Within DFT-PBEsol, SiSn in Cm is found to have a D(E) averaged from about 0.4 eV below to about 0.4 eV above E_F of 0.117 states/eV per atom. Within LDA (VWN), ZrTi4N5 in I4/m is found to have a calculated band gap of 0.00 eV. Within PET-MAD-S 1.6 (machine-learned potential), Ag3In2 in R-3m, No. 166 is found to have a mean atomic volume of 19.9 Å³/atom. Within DFT-PBEsol, a neutral vacant calcium site in ordered Sr0.5Ca0.5CuO2 in P4/mmm, No. 123 (32-atom supercell) is found to have an average outward relaxation of the first-neighbor shell around the defect of 0.131 angstrom and a maximum host-atom displacement of 0.131 angstrom.